Calculated properties

With r²SCAN with semicore states, we obtain for an O atom (bonded to 1 In and 2 Ga at 1.87 to 2.05 Å) in InGaZnO4 in a low-density amorphous state at 4.75 g/cm³ (melt-quench model no. 6, without defects) (remark: such values missed their lab check; a learned potential made the glass) a quadrupole coupling C_Q of ¹⁷O of 6.73 MHz.

Calculations on an O atom (neighbours Zn at 1.95 Å (which has 4 O), Zn at 2.14 Å (4 O), In at 2.16 Å (5 O), In at 2.25 Å (5 O); 2.63 Å from the defect) at an O vacancy (charge 0; the missing O was bonded to 1 In and 3 Zn; nearest metals In at 1.7 Å, Zn at 2.0 Å, Zn at 2.3 Å, Zn at 2.5 Å and Zn at 3.4 Å) in amorphous InGaZnO_x (In/Ga/Zn molar ratio 3/1/2) with LAK on r²SCAN geometries (remark: such values missed their lab check; a learned potential made the glass; it may ionize in a larger cell) yield a quadrupole coupling C_Q of ¹⁷O of 2.88 MHz and a field-gradient asymmetry η of 0.55.